Calculated properties

Q: What does PBE0-D3(BJ)/SMD//B3LYP-D4 give for the reaction SiHF2-SiH3 + NH2O⁻ (Si-Si cleavage, aqueous, Si cluster model) (3 extra explicit H2O, [etchant] = 1 M, associative pathway) (remark: this method missed its lab check)?
A: The Gibbs energy of activation at 25 °C taken as the largest increase from the reactants or any preceding minimum is 50.6 kJ/mol and the lg(k/s⁻¹) per bond from Eyring theory at 25 °C and c(etchant) = 1 mol/L is 3.9.

Task: estimate the ωB97M-V/C-PCM//B3LYP-D4 result for Al–N bond cleavage in Al(OH)2(H2O)-NH2 (a cluster model of AlN) by H3PO4 in aqueous solution (1 M etchant, 3 extra explicit solvent waters, competing path to the lowest found, bond from metal to incoming group forms first) (remark: this method missed its lab check; the metal has fewer neighbors than in many solids, so may react far more easily than its film; the metal may hold too few waters; ωB97M-V's barriers on metals are below measured ones).
Answer: Gibbs energy of activation at 25 °C taken as the largest increase from the reactants or any preceding minimum 36.0 kJ/mol

Q: What does ωB97M-V/SMD//B3LYP-D4 give for the In-N hydrolysis step in acidic wet etching of InN (modeled by the In(NH2)2(NH3)-NHIn(NH2)2(NH3) cluster) with aqueous H3O⁺ (3 additional explicit water molecules, 1 M etchant, hydrolysis) (remark: this method missed its lab check; the metal has fewer neighbors than in many solids, so may react far more easily than its film; the metal may hold too few waters; ωB97M-V's barriers on metals are below measured ones; forms with a further bridge, which can be much lower, were left out)?
A: The Gibbs energy of activation at 25 °C taken as the largest increase from the reactants or any preceding minimum is 77.9 kJ/mol and the lg(k/s⁻¹) per bond from Eyring theory at 25 °C and c(etchant) = 1 mol/L is -0.9.

Task: estimate the PBE0-D3(BJ)/SMD//B3LYP-D4 result for Al–N oxidation by H2O2(aq) in AlN modeled as the Al(OH)2(H2O)-NH2 cluster (stepwise oxidation mechanism, 3 additional explicit waters, etchant concentration 1 mol/L) (remark: this method missed its lab check; the metal has fewer neighbors than in many solids, so may react far more easily than its film; the metal may hold too few waters; ωB97M-V's barriers on metals are below measured ones).
Answer: Gibbs energy of activation at 25 °C taken as the largest increase from the reactants or any preceding minimum 134.6 kJ/mol and lg(k/s⁻¹) per bond from Eyring theory at 25 °C and c(etchant) = 1 mol/L -10.8

Task: estimate the DLPNO-CCSD(T)/CBS//B3LYP-D4 plus ωB97M-V/SMD solvation result for the scission of the Si-N bond of SiF3-NHSiH3 (a Si3N4 model cluster) by OH⁻ in aqueous solution (1 further explicit water, etchant at 1 mol/L, associative path) (remark: this method missed its lab check; with so few waters the barrier may be far off; ωB97M-V's Si-N barriers are far below those from measured etch rates).
Answer: Gibbs energy of activation at 25 °C taken as the largest increase from the reactants or any preceding minimum 76.0 kJ/mol and lg(k/s⁻¹) per bond from Eyring theory at 25 °C and c(etchant) = 1 mol/L -0.5

Task: estimate the ωB97M-V/C-PCM//B3LYP-D4 result for the cleavage of the Si–N bond in the silicon nitride model cluster Si(NH2)2(OH)-N(SiH3)2 by aqueous HF2⁻ in the presence of NH4⁺ (3 additional explicit water molecules, 1 M preassociated etchant, associative pathway) (remark: this method missed its lab check; probably overstates the barrier, as another protonated group would leave first; another path, with a much lower barrier, may be taken instead; ωB97M-V's Si-N barriers are far below those from measured etch rates).
Answer: Gibbs energy of activation at 25 °C taken as the largest increase from the reactants or any preceding minimum 83.3 kJ/mol and per-bond log10 TST rate (rate in s⁻¹) for 1 M preassociated etchant at T = 25 °C -1.8

Task: estimate the ωB97M-V/C-PCM//B3LYP-D4 result for Si–O bond cleavage in Si(OSiH3)F2-OSiH3 (a cluster model of SiO2) by OH⁻ in aqueous solution (1 further explicit water, etchant at 1 mol/L, associative path) (remark: this method missed its lab check; with so few waters the barrier may be far off).
Answer: Gibbs energy of activation at 25 °C taken as the largest increase from the reactants or any preceding minimum 63.5 kJ/mol and lg(k/s⁻¹) per bond from Eyring theory at 25 °C and c(etchant) = 1 mol/L 1.7

Q: What does ωB97M-V/C-PCM//B3LYP-D4 give for Si–O bond cleavage in Si(OH)2F-OSiH3 (a cluster model of SiO2) by OH⁻ in aqueous solution (4 extra explicit H2O, [etchant] = 1 M, associative pathway) (remark: this method missed its lab check)?
A: The Gibbs energy of activation at 25 °C taken as the largest increase from the reactants or any preceding minimum is 50.5 kJ/mol and the lg(k/s⁻¹) per bond from Eyring theory at 25 °C and c(etchant) = 1 mol/L is 3.9.

Task: estimate the r2SCAN-D4/SMD//B3LYP-D4 result for aqueous-phase Si–N bond breaking by HF in silicon nitride modeled by the SiF3-N(SiH3)2 cluster (6 extra explicit H2O, [etchant] = 1 M, associative pathway) (remark: this method missed its lab check; ωB97M-V's Si-N barriers are far below those from measured etch rates).
Answer: Gibbs energy of activation at 25 °C taken as the largest increase from the reactants or any preceding minimum 32.4 kJ/mol and lg(k/s⁻¹) per bond from Eyring theory at 25 °C and c(etchant) = 1 mol/L 7.1

Q: What does r2SCAN-D4/SMD//B3LYP-D4 give for hydrolysis of the Al–O bond in the Al2O3 cluster model AlCl2(H2O)-OAl(OH)2(H2O) by H2O in aqueous solution (hydrolyzed in pure water, 3 more waters included explicitly) (remark: this method missed its lab check; the metal has fewer neighbors than in many solids, so may react far more easily than its film; the metal may hold too few waters; ωB97M-V's barriers on metals are below measured ones; forms with a further bridge, which can be much lower, were left out)?
A: The Gibbs energy of activation at 25 °C taken as the largest increase from the reactants or any preceding minimum is 46.9 kJ/mol and the log10 of the per-bond transition state theory rate in s⁻¹ at 25 °C in pure H2O is 4.6.

Task: estimate the ωB97M-V/C-PCM//B3LYP-D4 result for hydrolytic cleavage of the zirconium–oxygen bond of the ZrO2 model compound Zr(OH)3-OZr(OH)3 facilitated by aqueous NH3 (3 additional explicit water molecules, 1 M etchant, hydrolysis) (remark: this method missed its lab check; rough, as its top isn't a saddle; the metal has fewer neighbors than in many solids, so may react far more easily than its film; the metal may hold too few waters; ωB97M-V's barriers on metals are below measured ones; forms with a further bridge, which can be much lower, were left out).
Answer: Gibbs energy of activation at 25 °C taken as the largest increase from the reactants or any preceding minimum 55.9 kJ/mol and lg(k/s⁻¹) per bond from Eyring theory at 25 °C and c(etchant) = 1 mol/L 3.0

Q: What does ωB97M-V/SMD//B3LYP-D4 give for the wet-etch step in which aqueous F⁻ breaks the Si-Ge bond of the SiGe cluster model Si(OH)3-Ge(GeH3)3 (3 extra explicit H2O, [etchant] = 1 M, associative pathway) (remark: this method missed its lab check; ωB97M-V's barriers for Ge and SiGe are far above those from measured etch rates)?
A: The Gibbs energy of activation at 25 °C taken as the largest increase from the reactants or any preceding minimum is 38.0 kJ/mol, the lg(k/s⁻¹) per bond from Eyring theory at 25 °C and c(etchant) = 1 mol/L is 6.1 and the log k2 (Eyring, per bond, k2 in M⁻¹ s⁻¹, 25 °C, infinite dilution) is 6.1.

Q: What does PBE0-D3(BJ)/SMD//B3LYP-D4 give for cleavage of the Si-Si linkage in the Si:C cluster model Si(OH)3-SiH2CH3 by aqueous HF2⁻ (3 extra explicit H2O, [etchant] = 1 M, associative pathway) (remark: this method missed its lab check)?
A: The Gibbs energy of activation at 25 °C taken as the largest increase from the reactants or any preceding minimum is 88.4 kJ/mol and the lg(k/s⁻¹) per bond from Eyring theory at 25 °C and c(etchant) = 1 mol/L is -2.7.

Q: What does ωB97M-V/SMD//B3LYP-D4 give for the wet-chemical oxidation of silicon by an aqueous HF/H2O2 mixture as modeled at the Si-Si bond of the SiH(SiH3)(OH)-SiH3 cluster (3 more explicit waters, c(etchant) = 1 mol/L, etchant preassembled, oxidation in one step) (remark: this method missed its lab check)?
A: The Gibbs energy of activation at 25 °C taken as the largest increase from the reactants or any preceding minimum is 98.0 kJ/mol and the per-bond log10 TST rate (rate in s⁻¹) for 1 M preassociated etchant at T = 25 °C is -4.4.

Task: estimate the ωB97M-V/C-PCM//B3LYP-D4 result for Si–O bond cleavage in SiH(GeH3)2-OH (a cluster model of SiGe) by H3PO4 in aqueous solution (extra explicit H2O: 3, etchant: 1 mol/L, pathway: direct, no adduct) (remark: this method missed its lab check).
Answer: Gibbs energy of activation at 25 °C taken as the largest increase from the reactants or any preceding minimum 57.5 kJ/mol and lg(k/s⁻¹) per bond from Eyring theory at 25 °C and c(etchant) = 1 mol/L 2.7

Task: estimate the PBE0-D3(BJ)/SMD//B3LYP-D4 result for the aqueous oxidation of the Si-Si bond of SiH2(OH)-SiH3 (a cluster model of silicon) by H2O2 with F⁻ (3 further explicit waters, etchant at 1 mol/L, its parts already together, multistep oxidation) (remark: this method missed its lab check).
Answer: Gibbs energy of activation at 25 °C taken as the largest increase from the reactants or any preceding minimum 53.0 kJ/mol and per-bond log10 TST rate (rate in s⁻¹) for 1 M preassociated etchant at T = 25 °C 3.5

Task: estimate the LC-ωPBE-D3(BJ)/SMD//B3LYP-D4 result for the aqueous cleavage of the Si-Ge bond of SiH2(OH)-GeH3 (a cluster model of SiGe) by HF with H3O⁺ (3 further explicit waters, etchant at 1 mol/L, its parts already together, associative path) (remark: this method missed its lab check; ωB97M-V's barriers for Ge and SiGe are far above those from measured etch rates).
Answer: Gibbs energy of activation at 25 °C taken as the largest increase from the reactants or any preceding minimum 103.6 kJ/mol and per-bond log10 TST rate (rate in s⁻¹) for 1 M preassociated etchant at T = 25 °C -5.3

Task: estimate the PBE0-D3(BJ)/SMD//B3LYP-D4 result for the reaction SiH2(SiH3)-SiH3 + OH⁻ (Si-Si cleavage, aqueous, Si cluster model) (6 extra explicit H2O, [etchant] = 1 M, associative pathway) (remark: this method missed its lab check).
Answer: Gibbs energy of activation at 25 °C taken as the largest increase from the reactants or any preceding minimum 59.4 kJ/mol and lg(k/s⁻¹) per bond from Eyring theory at 25 °C and c(etchant) = 1 mol/L 2.4

Task: estimate the PBE0-D3(BJ)/SMD//B3LYP-D4 result for the aqueous cleavage of the Si-O bond of Si(OSiH3)3-OSiH3 (a cluster model of SiO2) by water (helped by NH3) (3 further explicit waters, etchant at 1 mol/L, associative path) (remark: this method missed its lab check).
Answer: Gibbs energy of activation at 25 °C taken as the largest increase from the reactants or any preceding minimum 71.7 kJ/mol and lg(k/s⁻¹) per bond from Eyring theory at 25 °C and c(etchant) = 1 mol/L 0.2

Task: estimate the LC-ωPBE-D3(BJ)/SMD//B3LYP-D4 result for the aqueous cleavage of the Al-N bond of AlCl2(H2O)-NHAl(OH)2(H2O) (a cluster model of AlN) by water (3 further explicit waters, in pure water, hydrolysis) (remark: this method missed its lab check; the metal has fewer neighbors than in many solids, so may react far more easily than its film; the metal may hold too few waters; ωB97M-V's barriers on metals are below measured ones; forms with a further bridge, which can be much lower, were left out).
Answer: Gibbs energy of activation at 25 °C taken as the largest increase from the reactants or any preceding minimum 66.1 kJ/mol and log10 of the per-bond transition state theory rate in s⁻¹ at 25 °C in pure H2O 1.2

Q: What does ωB97M-V/SMD//B3LYP-D4 give for the aqueous cleavage of the Ta-O bond of TaO(OH)2-OTaO(OH)2 (a cluster model of Ta2O5) by OH⁻ (2 further explicit waters, etchant at 1 mol/L, hydrolysis) (remark: this method missed its lab check; rough, as its top isn't a saddle; the metal has fewer neighbors than in many solids, so may react far more easily than its film; the metal may hold too few waters; ωB97M-V's barriers on metals are below measured ones; forms with a further bridge, which can be much lower, were left out)?
A: The Gibbs energy of activation at 25 °C taken as the largest increase from the reactants or any preceding minimum is 50.0 kJ/mol and the lg(k/s⁻¹) per bond from Eyring theory at 25 °C and c(etchant) = 1 mol/L is 4.0.

Task: estimate the ωB97M-V/C-PCM//B3LYP-D4 result for the NH3-assisted Si(OH)2F-NHSiH3 + H2O reaction (aqueous Si–N cleavage, silicon nitride cluster model) (3 extra explicit H2O, [etchant] = 1 M, associative pathway) (remark: this method missed its lab check; ωB97M-V's Si-N barriers are far below those from measured etch rates).
Answer: Gibbs energy of activation at 25 °C taken as the largest increase from the reactants or any preceding minimum 38.4 kJ/mol and lg(k/s⁻¹) per bond from Eyring theory at 25 °C and c(etchant) = 1 mol/L 6.1

Task: estimate the ωB97M-V/SMD//B3LYP-D4 result for OH⁻-driven scission of the Si–P bond of SiF3–PH2, a cluster model of P-doped silicon, in aqueous solution (3 extra explicit H2O, [etchant] = 1 M, associative pathway) (remark: this method missed its lab check).
Answer: Gibbs energy of activation at 25 °C taken as the largest increase from the reactants or any preceding minimum 56.2 kJ/mol and lg(k/s⁻¹) per bond from Eyring theory at 25 °C and c(etchant) = 1 mol/L 3.0

Task: estimate the r2SCAN-D4/SMD//B3LYP-D4 result for Sc–O bond cleavage in ScCl2(H2O)-OSc(OH)2(H2O) (a cluster model of Sc2O3) by HF2⁻ in aqueous solution (1 M etchant, 3 more waters treated explicitly, bond from the metal to the incoming group forms first) (remark: this method missed its lab check; the metal has fewer neighbors than in many solids, so may react far more easily than its film; the metal may hold too few waters; ωB97M-V's barriers on metals are below measured ones; forms with a further bridge, which can be much lower, were left out).
Answer: Gibbs energy of activation at 25 °C taken as the largest increase from the reactants or any preceding minimum 47.5 kJ/mol and lg(k/s⁻¹) per bond from Eyring theory at 25 °C and c(etchant) = 1 mol/L 4.5